r2SCAN meta-GGA gives an In atom (neighbours O at 2.09, 2.09, 2.13, 2.14 and 2.21 Å; nearest metal Ga at 3.04 Å; 5.07 Å from the defect) at an O vacancy (charge +1; the missing O was bonded to 3 In and 1 Zn; nearest metals In at 2.1 Å, Zn at 2.2 Å, In at 2.6 Å, In at 3.1 Å and In at 3.3 Å) in amorphous InGaZnO4 quenched at 3 K/ps (remark: not checked against measurements; a learned potential made the glass; it may ionize in a larger cell; this method's Ga and In couplings were 30 to 70% too small in two measured radicals; the isotropic part lacks core polarization; this form is never the stable one in HSE06) an isotropic ¹¹⁵In hyperfine coupling of 298 MHz, a principal ¹¹⁵In hyperfine value (smallest in size) of 295 MHz, a principal ¹¹⁵In hyperfine value (middle in size) of 296 MHz and a principal ¹¹⁵In hyperfine value (largest in size) of 304 MHz.
r2SCAN meta-GGA gives an In atom (neighbours O at 2.10, 2.11, 2.19, 2.19 and 2.21 Å; nearest metal Ga at 2.88 Å; 2.4 Å from the defect) at an O vacancy holding one H (charge 0; as H on metal; the missing O was bonded to 3 In and 1 Ga; nearest metals Ga at 2.2 Å, In at 2.4 Å, In at 2.5 Å, In at 2.6 Å and Zn at 3.1 Å) in amorphous InGaZnO_x (In/Ga/Zn molar ratio 1/2/1) (remark: not checked against measurements; a learned potential made the glass; it may ionize in a larger cell; this method's Ga and In couplings were 30 to 70% too small in two measured radicals; the isotropic part lacks core polarization; this form is never the stable one in HSE06) an isotropic ¹¹⁵In hyperfine coupling of 256 MHz, a principal ¹¹⁵In hyperfine value (smallest in size) of 254 MHz, a principal ¹¹⁵In hyperfine value (middle in size) of 254 MHz and a principal ¹¹⁵In hyperfine value (largest in size) of 260 MHz.
LAK on r2SCAN geometries predicts that an In atom (neighbours O at 2.02, 2.07, 2.10, 2.29 and 2.37 Å; nearest metal Zn at 2.78 Å; 2.72 Å from the defect) at an O vacancy holding one H (charge 0; as H on metal; the missing O was bonded to 3 In; nearest metals In at 2.0 Å, In at 2.0 Å, In at 2.7 Å, In at 3.4 Å and In at 3.5 Å) in amorphous In-Zn oxide (In:Zn = 2:1) (remark: not checked against measurements; a learned potential made the glass; it may ionize in a larger cell; the isotropic part lacks core polarization; this form is never the stable one in HSE06) has an isotropic ¹¹⁵In hyperfine coupling of -75.4 MHz, a principal ¹¹⁵In hyperfine value (smallest in size) of -62.0 MHz, a principal ¹¹⁵In hyperfine value (middle in size) of -81.9 MHz and a principal ¹¹⁵In hyperfine value (largest in size) of -82.3 MHz.
HSE06 on r2SCAN geometries gives an In atom (neighbours O at 2.04, 2.10, 2.13 and 2.25 Å; nearest metal Ga at 3.07 Å; 2.04 Å from the defect) at an O vacancy (charge +1; the missing O was bonded to 2 In, 1 Ga and 1 Zn; nearest metals In at 2.0 Å, In at 2.0 Å, Ga at 2.2 Å, Zn at 2.5 Å and Zn at 3.6 Å) in amorphous InGaZnO_x (In/Ga/Zn molar ratio 1/3/2) (remark: not checked against measurements; a learned potential made the glass; this method's Ga and In couplings were 30 to 70% too small in two measured radicals; the isotropic part lacks core polarization; this form is never the stable one in HSE06) an isotropic ¹¹⁵In hyperfine coupling of 1064 MHz, a principal ¹¹⁵In hyperfine value (smallest in size) of 1031 MHz, a principal ¹¹⁵In hyperfine value (middle in size) of 1033 MHz and a principal ¹¹⁵In hyperfine value (largest in size) of 1127 MHz.